Computed values

cubic Ag3PO4 by r²SCAN + spin-orbit coupling (remark: The undoped crystal's own electrons and holes change the coefficient by 10 μV/K or more up to 10¹⁸ per cm³ at 600 K and up to 10²⁰ at 900 K, and the second set's often at heavier doping and lower temperature too. Those values, of which some even have their sign reversed, hang on the gap, and on giving electrons and holes the same relaxation time. r2SCAN usually makes a gap too narrow. HSE06 gives these bands a gap of 1.76 eV) -> electrical conductivity per relaxation time σ/τ of the undoped material at 300 K 3.7e-05 ×10¹⁸ per Ω m s, electrical conductivity per relaxation time σ/τ of the undoped material at 600 K 0.030 ×10¹⁸ per Ω m s, electrical conductivity per relaxation time σ/τ of the undoped material at 900 K 0.36 ×10¹⁸ per Ω m s
MgZnS2 [R3m] by r²SCAN -> frequency of the most intense IR-active phonon 364 cm⁻¹, maximum IR mode intensity 456 km/mol, total IR intensity 1324 km/mol, highest polar LO phonon frequency 415 cm⁻¹